formula	space group	system	method	remark	energy of substitution [eV]
TaMoSi2C4	P3m1	Ga substituting for Mo, 1 in 4	SOGGA	-	0.6
rock-salt MgSe	Fm-3m	Sn substituting for Mg, 1 in 27	r²SCAN+rVV10	-	2.6
As2 P3 S1 Sc6	P1̄, No. 2	Zr dopant on a Sc site (Zr_Sc) (next to 1 As, 3 P and 2 S), site fraction 1/18	PBEsol	-	0.5
Ge8SSe5Te2	Pm	Bi substituting for Te (site 2 of 2), 1 in 4	LDA	-	1.2
C2 N4 Si1	Pn3̄m, No. 224	Co dopant on a C site (Co_C), site fraction 1/16	PET-OMat-S (machine-learned potential)	-	4.2
chalcopyrite CuInS2	I-42d	Ir substituting for Cu, 1 in 8	LDA	doubtful: it includes the strain energy of another functional's geometry	2.8
C1 Hf2 N5 Zr4	Pmmm, No. 47	S dopant on a N site (S_N) (site 1 of 3), site fraction 1/20	r²SCAN+D3(BJ)	-	2.3
Al6C3N2	R-3m	Ti substituting for Al (next to 1 N), 1 in 24	MACE-MPA-0+D3(BJ) (machine-learned potential)	-	-0.3